Relaxed structures from a DFT study of the reaction SiH(NMe2)3 → SiH(NMe2)2* + NMe2* (dissociative adsorption) on bare anatase TiO2(101)

They can include metastable forms, forms that only their symmetry keeps from distorting, and reference structures, such as a clean host or a free molecule. Many lattices were held, and may come from another functional. Learned potentials proposed many of the starting structures, and made any amorphous part.

A slab (6 C, 19 H, 3 N, 96 O, 1 Si and 48 Ti atoms), relaxed in r2SCAN+rVV10 with the first 36 atoms held:
173
Lattice="11.3252 0 0 0 10.2475 0 0 0 32.5" pbc="T T F"
O 3.773 1.525 6
O 7.548 1.525 6
O 11.323 1.525 6
O 1.886 6.649 6
O 5.661 6.649 6
O 9.436 6.649 6
O 1.886 3.627 6.66
O 5.661 3.627 6.66
O 9.436 3.627 6.66
O 3.773 8.751 6.66
O 7.548 8.751 6.66
O 11.323 8.751 6.66
Ti 3.774 3.12 6.878
Ti 7.549 3.12 6.878
Ti 11.324 3.12 6.878
Ti 1.886 8.243 6.878
Ti 5.661 8.243 6.878
Ti 9.436 8.243 6.878
Ti 3.773 0.345 7.408
Ti 7.548 0.345 7.408
Ti 11.323 0.345 7.408
O 3.773 5.083 7.402
O 7.548 5.083 7.402
O 11.324 5.083 7.402
Ti 1.885 5.469 7.408
Ti 5.66 5.469 7.408
Ti 9.435 5.469 7.408
O 1.886 10.207 7.402
O 5.661 10.207 7.402
O 9.436 10.207 7.402
O 3.774 2.171 8.378
O 7.549 2.171 8.378
O 11.324 2.171 8.378
O 1.886 7.295 8.378
O 5.661 7.295 8.378
O 9.436 7.295 8.378
O 3.774 10.166 9.45
O 11.324 10.167 9.449
O 1.886 5.035 9.457
O 5.661 5.038 9.454
O 9.437 5.035 9.457
O 7.547 10.166 9.45
Ti -0.001 1.675 10.318
Ti 3.774 1.674 10.32
Ti 7.548 1.674 10.32
Ti 1.888 6.783 10.317
Ti 5.661 6.795 10.324
Ti 9.435 6.783 10.317
O 1.887 2.072 10.368
O 5.661 2.075 10.366
O 9.436 2.072 10.368
O 3.773 7.191 10.371
O 7.55 7.192 10.37
O 11.324 7.191 10.372
O 1.887 8.688 10.937
O 5.661 8.688 10.938
O 9.436 8.688 10.937
O 3.774 3.564 10.956
O 7.548 3.563 10.956
O 11.324 3.562 10.956
Ti 1.887 3.943 11.014
Ti 9.436 3.942 11.014
Ti 5.66 3.952 10.994
Ti 3.77 9.075 10.986
Ti 7.552 9.074 10.986
Ti 11.323 9.07 10.981
O -0.001 0.619 11.842
O 3.771 0.615 11.842
O 7.551 0.615 11.842
O 1.888 5.729 11.845
O 5.661 5.734 11.845
O 9.433 5.729 11.845
O -0.001 8.67 12.942
O 1.884 3.518 12.987
O 5.661 3.53 12.97
O 9.439 3.518 12.986
O 3.778 8.665 12.955
O 7.545 8.665 12.953
Ti 3.772 0.205 13.806
Ti 7.548 0.207 13.806
Ti 11.324 0.216 13.792
Ti 1.889 5.297 13.802
Ti 5.661 5.321 13.816
Ti 9.433 5.296 13.801
O 1.885 0.594 13.863
O 5.66 0.589 13.86
O 9.438 0.593 13.864
O 3.773 5.7 13.861
O 7.549 5.701 13.86
O 11.324 5.697 13.851
O 1.887 7.199 14.408
O 5.661 7.199 14.427
O 9.436 7.201 14.405
Ti 11.323 7.584 14.441
O 3.775 2.073 14.464
O 7.547 2.072 14.465
O 11.324 2.067 14.492
Ti 5.659 2.482 14.497
Ti 3.767 7.599 14.469
Ti 7.555 7.599 14.466
Ti 1.887 2.461 14.565
Ti 9.434 2.46 14.567
O -0.001 9.357 15.329
O 3.76 9.362 15.344
O 7.56 9.362 15.342
O 1.889 4.244 15.36
O 5.661 4.238 15.359
O 9.433 4.245 15.359
O 3.771 7.13 16.416
O 7.554 7.129 16.414
O 11.322 7.127 16.378
O 1.912 1.997 16.508
O 5.66 1.999 16.453
O 9.412 1.998 16.507
Ti 0 8.99 17.301
O 5.659 9.37 17.349
Ti 1.89 3.834 17.372
Ti 5.661 3.836 17.405
Ti 9.432 3.831 17.373
O 3.783 4.235 17.388
O 7.539 4.237 17.387
O 11.323 4.231 17.384
Ti 3.768 8.973 17.369
Ti 7.552 8.972 17.367
O 1.89 9.374 17.409
O 9.432 9.371 17.409
Ti 5.661 1.053 17.95
Ti 3.773 6.186 17.911
Ti 7.551 6.185 17.909
Ti 11.323 6.184 17.874
O 11.324 0.578 18.086
Ti 1.884 1.063 18.114
Ti 9.439 1.058 18.114
O 1.888 5.701 18.132
O 9.434 5.701 18.136
O 3.787 0.535 18.238
O 7.533 0.534 18.233
O 5.661 5.678 18.162
O 0.004 7.79 18.735
O 5.662 2.66 18.83
O 1.902 2.756 18.831
O 9.414 2.752 18.831
O 3.795 7.791 18.788
O 7.523 7.792 18.785
H 10.29 8.773 20.234
H 1.06 8.786 20.257
H 2.775 9.147 20.386
H 8.569 9.105 20.366
N 1.535 0.605 20.475
N 9.779 0.584 20.456
H 11.307 2.716 20.612
H 7.742 1.091 20.687
H 3.563 1.158 20.697
C 9.554 9.394 20.739
C 1.786 9.42 20.76
Si 11.313 1.318 21.045
H 8.855 2.41 21.059
H 2.422 2.45 21.076
C 8.699 1.335 21.155
C 2.603 1.379 21.169
H 1.772 9.224 21.84
H 9.573 9.198 21.819
H 2.648 1.105 22.23
H 8.662 1.06 22.216
N 11.303 1.36 22.762
H 11.261 3.46 22.807
H 0.019 9.525 23.082
C 11.239 2.611 23.492
C 11.285 0.211 23.643
H 10.317 2.677 24.09
H 10.365 0.181 24.248
H 0.766 2.709 24.183
H 0.81 0.236 24.343

A slab (6 C, 19 H, 3 N, 96 O, 1 Si and 48 Ti atoms), relaxed in r2SCAN+rVV10 with the first 36 atoms held:
173
Lattice="11.3252 0 0 0 10.2475 0 0 0 32.5" pbc="T T F"
O 3.773 1.525 6
O 7.548 1.525 6
O 11.323 1.525 6
O 1.885 6.649 6
O 5.661 6.649 6
O 9.436 6.649 6
O 1.886 3.627 6.66
O 5.661 3.627 6.66
O 9.436 3.627 6.66
O 3.773 8.751 6.66
O 7.548 8.751 6.66
O 11.323 8.751 6.66
Ti 3.774 3.12 6.878
Ti 7.549 3.12 6.878
Ti 11.324 3.12 6.878
Ti 1.886 8.243 6.878
Ti 5.661 8.243 6.878
Ti 9.436 8.243 6.878
Ti 3.773 0.345 7.408
Ti 7.548 0.345 7.408
Ti 11.323 0.345 7.408
O 3.773 5.083 7.402
O 7.548 5.083 7.402
O 11.323 5.083 7.402
Ti 1.885 5.469 7.408
Ti 5.66 5.469 7.408
Ti 9.435 5.469 7.408
O 1.886 10.207 7.402
O 5.661 10.207 7.402
O 9.436 10.207 7.402
O 3.773 2.171 8.378
O 7.549 2.171 8.378
O 11.324 2.171 8.378
O 1.886 7.295 8.378
O 5.661 7.295 8.378
O 9.436 7.295 8.378
O 5.659 5.042 9.449
O 9.438 5.04 9.447
O 1.885 5.037 9.459
O 0 10.162 9.453
O 3.775 10.16 9.466
O 7.548 10.161 9.45
Ti 3.774 1.631 10.312
Ti 7.544 1.669 10.321
Ti 11.324 1.671 10.321
Ti 1.892 6.79 10.307
Ti 5.66 6.796 10.319
Ti 9.437 6.796 10.319
O 1.886 2.066 10.371
O 5.658 2.064 10.371
O 9.436 2.067 10.367
O 0.002 7.19 10.373
O 3.772 7.189 10.38
O 7.55 7.193 10.368
O 0 3.56 10.944
O 3.771 3.565 10.94
O 7.547 3.562 10.939
O 1.886 8.684 10.946
O 5.662 8.686 10.95
O 9.439 8.687 10.945
Ti 1.896 3.93 11.003
Ti 5.649 3.943 10.984
Ti 9.434 3.947 10.98
Ti 0.003 9.071 10.991
Ti 7.547 9.073 10.99
Ti 3.772 9.055 11.066
O 0.003 0.61 11.848
O 7.548 0.607 11.841
O 1.897 5.73 11.849
O 5.659 5.736 11.843
O 9.436 5.733 11.838
O 3.76 0.616 11.856
O 5.647 3.536 12.947
O 9.443 3.533 12.948
O 1.884 3.525 12.991
O 0.009 8.655 12.962
O 3.773 8.655 12.993
O 7.55 8.654 12.961
Ti 3.772 0.136 13.811
Ti 7.538 0.193 13.809
Ti 11.318 0.199 13.807
Ti 1.902 5.336 13.76
Ti 5.661 5.331 13.794
Ti 9.439 5.326 13.798
O 1.881 0.583 13.89
O 5.655 0.572 13.855
O 9.435 0.576 13.855
O 0.006 5.707 13.853
O 3.774 5.699 13.893
O 7.552 5.702 13.86
O 7.543 2.076 14.399
O 5.669 7.194 14.447
O 9.439 7.198 14.422
O 3.767 2.076 14.453
O 11.321 2.064 14.464
Ti 1.898 2.439 14.532
Ti 5.642 2.467 14.457
Ti 9.429 2.474 14.459
O 1.888 7.192 14.468
Ti 0.007 7.59 14.477
Ti 7.549 7.6 14.485
Ti 3.779 7.549 14.685
O 5.667 4.228 15.335
O 9.451 4.233 15.337
O 1.888 4.262 15.363
O 11.317 9.349 15.351
O 3.761 9.381 15.375
O 7.543 9.355 15.354
O 5.676 1.989 16.4
O 9.377 1.994 16.405
O 7.572 7.11 16.44
O 11.286 7.114 16.434
O 1.891 2.05 16.529
O 3.821 7.147 16.513
Ti 1.928 3.942 17.238
Ti 5.67 3.847 17.331
Ti 9.451 3.817 17.359
O 7.569 4.211 17.354
O 11.323 4.222 17.369
O 3.784 4.254 17.387
Ti 3.801 8.868 17.39
Ti 7.523 8.926 17.397
Ti 11.28 8.949 17.352
O 5.664 9.332 17.405
O 9.418 9.319 17.391
O 1.877 9.374 17.397
Ti 9.399 1.041 17.889
Ti 5.654 1.061 17.903
Ti 7.572 6.155 17.937
Ti 11.315 6.177 17.942
Ti 1.895 0.922 17.991
O 11.291 0.56 18.057
O 7.538 0.533 18.161
O 3.781 0.583 18.157
O 5.717 5.646 18.173
O 9.443 5.637 18.206
O 1.849 5.683 18.154
Ti 3.812 6.069 18.415
O 9.461 2.629 18.786
O 5.668 2.664 18.768
O 0.002 7.796 18.803
O 7.546 7.761 18.817
O 1.92 2.809 18.892
O 3.729 7.88 18.877
H 11.23 3.963 20.027
N 3.894 5.535 20.25
N 1.782 0.734 20.325
Si 2.238 2.467 20.448
H 5.631 4.357 20.388
H 11.049 1.236 20.48
H 0.08 9.738 20.528
H 2.106 6.612 20.566
H 2.429 8.997 20.61
H 3.727 10.188 20.596
C 0.421 0.48 20.846
H 3.646 2.483 20.878
C 2.706 10.003 20.926
C 5.024 5.025 20.997
C 0.05 4.048 21.106
C 2.972 6.241 21.12
H 0.075 5.111 21.387
H 5.652 5.852 21.368
N 1.28 3.386 21.499
H 10.497 3.592 21.584
H 3.467 7.104 21.592
H 0.427 0.517 21.944
H 4.678 4.459 21.875
H 2.612 5.574 21.914
H 2.666 10.057 22.024
C 1.496 3.34 22.931
H 2.474 2.903 23.159
H 0.726 2.743 23.443
H 1.473 4.349 23.365

A slab (6 C, 19 H, 3 N, 96 O, 1 Si and 48 Ti atoms), relaxed in r2SCAN+rVV10 with the first 36 atoms held:
173
Lattice="11.3252 0 0 0 10.2475 0 0 0 32.5" pbc="T T F"
O 3.773 1.525 6
O 7.548 1.525 6
O 11.323 1.525 6
O 1.885 6.649 6
O 5.661 6.649 6
O 9.436 6.649 6
O 1.886 3.627 6.66
O 5.661 3.627 6.66
O 9.436 3.627 6.66
O 3.773 8.751 6.66
O 7.548 8.751 6.66
O 11.323 8.751 6.66
Ti 3.774 3.12 6.878
Ti 7.549 3.12 6.878
Ti 11.324 3.12 6.878
Ti 1.886 8.243 6.878
Ti 5.661 8.243 6.878
Ti 9.436 8.243 6.878
Ti 3.773 0.345 7.408
Ti 7.548 0.345 7.408
Ti 11.323 0.345 7.408
O 3.773 5.083 7.402
O 7.548 5.083 7.402
O 11.323 5.083 7.402
Ti 1.885 5.469 7.408
Ti 5.66 5.469 7.408
Ti 9.435 5.469 7.408
O 1.886 10.207 7.402
O 5.661 10.207 7.402
O 9.436 10.207 7.402
O 3.773 2.171 8.378
O 7.549 2.171 8.378
O 11.324 2.171 8.378
O 1.886 7.295 8.378
O 5.661 7.295 8.378
O 9.436 7.295 8.378
O 5.66 5.043 9.449
O 9.439 5.041 9.448
O 1.886 5.038 9.46
O 0 10.163 9.454
O 3.774 10.16 9.466
O 7.548 10.163 9.451
Ti 3.774 1.633 10.312
Ti 0 1.67 10.322
Ti 7.545 1.67 10.321
Ti 1.89 6.791 10.31
Ti 5.66 6.796 10.319
Ti 9.437 6.796 10.32
O 1.887 2.067 10.372
O 5.659 2.066 10.37
O 9.437 2.068 10.367
O 0.001 7.19 10.374
O 3.771 7.19 10.38
O 7.549 7.193 10.369
O 0.001 3.562 10.945
O 3.772 3.566 10.943
O 7.548 3.563 10.94
O 1.884 8.685 10.947
O 5.661 8.687 10.949
O 9.438 8.688 10.945
Ti 1.896 3.933 11.003
Ti 5.65 3.945 10.984
Ti 9.436 3.946 10.981
Ti 0.001 9.073 10.993
Ti 7.546 9.073 10.991
Ti 3.771 9.055 11.064
O 0.004 0.611 11.848
O 7.549 0.609 11.842
O 5.655 5.735 11.843
O 9.434 5.733 11.84
O 3.763 0.617 11.855
O 1.891 5.731 11.852
O 5.654 3.537 12.949
O 9.447 3.531 12.949
O 1.887 3.526 12.992
O 0.008 8.656 12.964
O 3.772 8.655 12.991
O 7.548 8.656 12.961
Ti 3.774 0.137 13.808
Ti 7.541 0.195 13.81
Ti 11.321 0.198 13.813
Ti 1.896 5.335 13.768
Ti 5.657 5.33 13.798
Ti 9.435 5.324 13.799
O 1.885 0.584 13.887
O 5.656 0.576 13.856
O 9.437 0.577 13.855
O 0.001 5.705 13.862
O 3.769 5.7 13.892
O 7.547 5.702 13.863
O 7.547 2.076 14.404
O 5.665 7.196 14.443
O 9.435 7.199 14.422
O 0 2.066 14.46
O 3.771 2.076 14.458
Ti 1.9 2.441 14.528
Ti 5.642 2.468 14.458
Ti 9.431 2.472 14.462
O 1.884 7.192 14.468
Ti 0.002 7.593 14.48
Ti 7.545 7.601 14.484
Ti 3.775 7.548 14.681
O 5.647 4.232 15.34
O 9.429 4.229 15.336
O 1.884 4.257 15.37
O 3.761 9.378 15.372
O 7.542 9.357 15.353
O 11.319 9.356 15.355
O 5.703 1.996 16.398
O 9.413 1.985 16.413
O 7.559 7.113 16.436
O 11.285 7.12 16.43
O 1.892 2.039 16.525
O 3.819 7.145 16.514
Ti 5.649 3.845 17.339
Ti 1.905 3.934 17.253
O 11.303 4.227 17.348
Ti 9.43 3.815 17.355
O 3.761 4.241 17.417
O 7.546 4.21 17.354
Ti 3.799 8.872 17.375
Ti 7.535 8.928 17.398
Ti 11.284 8.947 17.37
O 5.671 9.322 17.418
O 9.427 9.329 17.38
O 1.868 9.379 17.393
Ti 9.423 1.045 17.911
Ti 5.675 1.055 17.89
Ti 7.553 6.156 17.93
Ti 11.294 6.166 17.926
Ti 1.924 0.934 17.985
O 3.791 0.59 18.079
O 7.552 0.531 18.166
O 11.298 0.542 18.156
O 5.697 5.65 18.175
O 9.421 5.637 18.189
O 1.829 5.675 18.162
Ti 3.795 6.083 18.424
O 5.651 2.649 18.771
O 9.429 2.645 18.789
O 7.557 7.759 18.814
O 11.302 7.777 18.802
O 1.808 2.778 18.89
O 3.678 7.9 18.876
N 3.881 5.577 20.261
N 2.012 0.702 20.395
H 5.601 4.372 20.367
H 10.229 4.38 20.422
H 0.627 4.835 20.358
H 1.355 8.955 20.425
Si 1.709 2.447 20.493
H 3.66 9.631 20.502
H 0.056 10.142 20.532
H 4.09 1.111 20.593
H 2.116 6.683 20.592
C 3.363 0.357 20.9
C 1.069 9.917 20.858
C 11.186 4.322 20.954
C 4.976 4.994 21.005
C 2.959 6.261 21.145
N 0.243 2.935 21.183
H 2.869 3.074 21.153
H 9.652 2.086 21.421
H 5.595 5.782 21.465
H 3.46 7.09 21.671
H 4.594 4.362 21.82
H 11.095 4.869 21.904
H 2.566 5.568 21.904
H 3.353 0.31 21.997
C 10.592 2.219 21.975
H 1.095 9.827 21.952
H 10.962 1.241 22.276
H 10.364 2.78 22.892

A slab (6 C, 19 H, 3 N, 96 O, 1 Si and 48 Ti atoms), relaxed in r2SCAN+rVV10 with the first 36 atoms held:
173
Lattice="11.3252 0 0 0 10.2475 0 0 0 32.5" pbc="T T F"
O 3.773 1.525 6
O 7.548 1.525 6
O 11.323 1.525 6
O 1.885 6.649 6
O 5.661 6.649 6
O 9.436 6.649 6
O 1.886 3.627 6.66
O 5.661 3.627 6.66
O 9.436 3.627 6.66
O 3.773 8.751 6.66
O 7.548 8.751 6.66
O 11.323 8.751 6.66
Ti 3.774 3.12 6.878
Ti 7.549 3.12 6.878
Ti 11.324 3.12 6.878
Ti 1.886 8.243 6.878
Ti 5.661 8.243 6.878
Ti 9.436 8.243 6.878
Ti 3.773 0.345 7.408
Ti 7.548 0.345 7.408
Ti 11.323 0.345 7.408
O 3.773 5.083 7.402
O 7.548 5.083 7.402
O 11.323 5.083 7.402
Ti 1.885 5.469 7.408
Ti 5.66 5.469 7.408
Ti 9.435 5.469 7.408
O 1.886 10.207 7.402
O 5.661 10.207 7.402
O 9.436 10.207 7.402
O 3.773 2.171 8.378
O 7.549 2.171 8.378
O 11.324 2.171 8.378
O 1.886 7.295 8.378
O 5.661 7.295 8.378
O 9.436 7.295 8.378
O 5.66 5.042 9.449
O 9.437 5.042 9.449
O 1.886 5.038 9.458
O 3.774 10.162 9.455
O 7.55 10.162 9.451
O 11.323 10.16 9.461
Ti 3.776 1.666 10.321
Ti 7.549 1.668 10.321
Ti 11.32 1.657 10.322
Ti 1.886 6.781 10.296
Ti 5.66 6.798 10.32
Ti 9.439 6.799 10.32
O 1.885 2.066 10.373
O 5.661 2.067 10.37
O 9.436 2.066 10.372
O 0.002 7.193 10.374
O 3.771 7.194 10.371
O 7.549 7.197 10.367
O 3.773 3.562 10.941
O 7.549 3.564 10.941
O 11.323 3.562 10.941
O 1.886 8.688 10.947
Ti 1.883 3.92 11.027
Ti 5.66 3.95 10.986
Ti 9.438 3.951 10.986
O 5.659 8.688 10.95
O 9.439 8.688 10.951
Ti 0.005 9.069 11.017
Ti 3.766 9.073 10.999
Ti 7.549 9.073 10.993
O 3.762 0.614 11.848
O 7.547 0.61 11.843
O 1.885 5.736 11.84
O 5.663 5.736 11.839
O 9.436 5.738 11.839
O 0.007 0.611 11.855
O 1.885 3.526 12.987
O 5.647 3.537 12.953
O 9.446 3.54 12.951
O 0.003 8.655 12.99
O 3.768 8.663 12.97
O 7.555 8.66 12.963
Ti 1.884 5.323 13.734
Ti 3.775 0.199 13.817
Ti 7.545 0.197 13.811
Ti 11.317 0.181 13.822
Ti 5.664 5.331 13.801
Ti 9.441 5.334 13.803
O 1.882 0.586 13.9
O 5.657 0.583 13.86
O 9.436 0.582 13.862
O 0.003 5.719 13.859
O 3.77 5.717 13.854
O 7.55 5.712 13.854
O 7.545 2.084 14.404
O 5.664 7.204 14.424
O 9.437 7.2 14.448
O 3.771 2.074 14.464
O 11.322 2.073 14.465
Ti 5.659 2.484 14.476
Ti 9.435 2.48 14.468
O 1.887 7.201 14.47
Ti 0.006 7.59 14.549
Ti 3.766 7.597 14.496
Ti 7.549 7.604 14.489
Ti 1.879 2.42 14.606
O 5.665 4.239 15.338
O 9.439 4.244 15.336
O 1.876 4.28 15.326
O 0.001 9.366 15.372
O 3.763 9.371 15.358
O 7.542 9.362 15.354
O 5.683 1.993 16.425
O 9.388 2.009 16.402
O 3.844 7.15 16.436
O 7.545 7.116 16.441
O 11.285 7.138 16.493
O 1.885 2.099 16.56
Ti 1.875 3.876 17.162
O 3.783 4.229 17.343
Ti 5.657 3.835 17.374
Ti 9.439 3.844 17.361
O 7.549 4.229 17.355
O 11.313 4.247 17.365
Ti 7.538 8.938 17.403
Ti 3.761 8.967 17.379
Ti 11.32 8.969 17.398
O 5.651 9.35 17.392
O 9.422 9.331 17.397
O 1.893 9.413 17.435
Ti 5.681 1.054 17.925
Ti 9.423 1.051 17.89
O 1.903 5.758 17.949
Ti 3.786 6.179 17.935
Ti 7.553 6.162 17.937
Ti 0.025 6.173 18.043
O 11.277 0.597 18.093
O 7.539 0.533 18.178
O 3.798 0.571 18.221
O 5.672 5.654 18.183
O 9.425 5.656 18.202
Ti 1.902 0.953 18.363
O 5.663 2.665 18.799
O 9.426 2.652 18.778
O 0.01 7.825 18.846
O 3.75 7.787 18.804
O 7.537 7.771 18.817
O 1.851 2.986 18.993
H 3.204 4.919 19.913
N 1.74 0.405 20.17
Si 2.044 4.03 20.247
H 11.249 1.443 20.424
H 10.45 3.649 20.417
N 0.654 5.115 20.422
H 3.623 9.756 20.446
H 4.28 2.64 20.684
H 9.907 5.293 20.75
H 1.929 6.769 20.757
C 0.523 0.672 20.911
C 10.709 4.571 20.935
C 2.666 9.865 20.952
H 11.236 10.005 20.984
H 2.261 8.858 21.124
C 1.043 6.31 21.201
H 0.236 7.046 21.164
C 3.905 2.796 21.7
N 2.518 3.248 21.686
H 2.825 0.083 21.935
H 0.759 1.012 21.927
H 10.741 4.388 22.017
H 3.995 1.847 22.241
H 4.564 3.529 22.191
H 1.251 6.065 22.253
C 1.972 3.391 23.016
H 0.927 3.695 22.986
H 2.022 2.433 23.553
H 2.529 4.128 23.616

A slab (6 C, 19 H, 3 N, 96 O, 1 Si and 48 Ti atoms), relaxed in r2SCAN+rVV10 with the first 36 atoms held:
173
Lattice="11.3252 0 0 0 10.2475 0 0 0 32.5" pbc="T T F"
O 3.773 1.525 6
O 7.548 1.525 6
O 11.323 1.525 6
O 1.886 6.649 6
O 5.661 6.649 6
O 9.436 6.649 6
O 1.886 3.627 6.66
O 5.661 3.627 6.66
O 9.436 3.627 6.66
O 3.773 8.751 6.66
O 7.548 8.751 6.66
O 11.323 8.751 6.66
Ti 3.774 3.12 6.878
Ti 7.549 3.12 6.878
Ti 11.324 3.12 6.878
Ti 1.886 8.243 6.878
Ti 5.661 8.243 6.878
Ti 9.436 8.243 6.878
Ti 3.773 0.345 7.408
Ti 7.548 0.345 7.408
Ti 11.323 0.345 7.408
O 3.773 5.083 7.402
O 7.548 5.083 7.402
O 11.324 5.083 7.402
Ti 1.885 5.469 7.408
Ti 5.66 5.469 7.408
Ti 9.435 5.469 7.408
O 1.886 10.207 7.402
O 5.661 10.207 7.402
O 9.436 10.207 7.402
O 3.774 2.171 8.378
O 7.549 2.171 8.378
O 11.324 2.171 8.378
O 1.886 7.295 8.378
O 5.661 7.295 8.378
O 9.436 7.295 8.378
O 5.658 5.042 9.449
O 9.437 5.04 9.446
O 7.548 10.162 9.45
O 1.885 5.038 9.458
O 0 10.163 9.452
O 3.774 10.16 9.466
Ti 3.774 1.633 10.313
Ti 7.544 1.671 10.32
Ti 11.323 1.671 10.32
Ti 1.892 6.792 10.307
Ti 5.66 6.797 10.319
Ti 9.437 6.798 10.319
O 1.885 2.067 10.371
O 5.658 2.065 10.369
O 9.436 2.068 10.366
O 0.002 7.191 10.37
O 3.772 7.191 10.378
O 7.549 7.194 10.366
O -0.001 3.561 10.945
O 3.77 3.565 10.942
O 7.546 3.562 10.94
O 1.885 8.684 10.947
O 9.438 8.687 10.945
Ti 1.896 3.931 11.002
Ti 5.648 3.945 10.983
Ti 9.434 3.947 10.978
O 5.662 8.686 10.952
Ti 0.003 9.071 10.989
Ti 7.547 9.074 10.989
Ti 3.771 9.057 11.064
O 0.002 0.611 11.847
O 7.547 0.608 11.84
O 1.897 5.732 11.847
O 5.659 5.737 11.842
O 9.435 5.734 11.837
O 3.76 0.617 11.855
O 5.645 3.538 12.946
O 9.44 3.534 12.946
O 1.882 3.527 12.99
O 0.008 8.655 12.958
O 3.773 8.655 12.992
O 7.549 8.654 12.961
Ti 3.77 0.136 13.811
Ti 7.536 0.195 13.808
Ti 11.316 0.2 13.804
Ti 1.902 5.336 13.76
Ti 5.661 5.331 13.795
Ti 9.438 5.327 13.798
O 0.006 5.708 13.848
O 1.879 0.583 13.888
O 5.653 0.573 13.855
O 9.434 0.578 13.854
O 3.774 5.7 13.891
O 7.551 5.703 13.859
O 7.54 2.077 14.397
O 5.668 7.194 14.447
O 9.438 7.197 14.422
O 3.765 2.077 14.451
O 11.319 2.064 14.464
Ti 1.896 2.44 14.531
Ti 5.64 2.468 14.456
Ti 9.426 2.474 14.456
O 1.887 7.192 14.466
Ti 0.006 7.588 14.472
Ti 7.549 7.601 14.485
Ti 3.778 7.55 14.682
O 5.667 4.228 15.334
O 9.452 4.234 15.335
O 11.314 9.349 15.346
O 1.887 4.264 15.363
O 3.759 9.381 15.375
O 7.541 9.356 15.353
O 5.672 1.988 16.4
O 9.366 1.996 16.4
O 7.569 7.11 16.439
O 11.285 7.113 16.428
O 1.89 2.054 16.526
O 3.819 7.146 16.511
Ti 1.929 3.942 17.238
Ti 5.671 3.845 17.332
Ti 11.276 8.948 17.343
Ti 9.452 3.817 17.358
O 7.568 4.211 17.353
O 11.322 4.22 17.369
O 3.784 4.252 17.386
Ti 3.798 8.865 17.39
Ti 7.519 8.924 17.398
O 5.661 9.33 17.405
O 9.414 9.318 17.39
O 1.873 9.369 17.394
Ti 9.392 1.041 17.882
Ti 5.647 1.059 17.902
Ti 7.571 6.154 17.936
Ti 11.315 6.177 17.936
O 11.286 0.563 18.029
Ti 1.886 0.919 17.982
O 1.847 5.684 18.148
O 7.533 0.531 18.163
O 3.776 0.581 18.159
O 5.717 5.643 18.174
O 9.442 5.636 18.204
Ti 3.811 6.067 18.411
O 9.463 2.627 18.783
O 5.668 2.662 18.767
O -0.001 7.796 18.797
O 7.548 7.759 18.817
O 1.924 2.807 18.895
O 3.731 7.877 18.876
H 11.241 3.962 20.084
N 3.881 5.529 20.245
N 1.729 0.719 20.294
H 11.011 1.288 20.433
Si 2.238 2.437 20.445
H 5.595 4.319 20.389
H 11.309 9.777 20.465
H 2.096 6.608 20.56
H 2.293 8.956 20.555
H 3.639 10.092 20.561
C 0.353 0.505 20.796
H 3.649 2.409 20.868
C 2.61 9.945 20.885
C 5.001 5.002 20.994
C 2.965 6.243 21.113
C 0.088 4.041 21.16
H 0.131 5.103 21.443
H 5.645 5.818 21.362
N 1.319 3.364 21.523
H 3.462 7.112 21.574
H 10.541 3.593 21.658
H 0.35 0.529 21.894
H 4.644 4.447 21.875
H 2.609 5.584 21.914
H 2.568 9.987 21.983
C 1.565 3.308 22.951
H 2.539 2.854 23.155
H 1.566 4.315 23.39
H 0.796 2.721 23.475
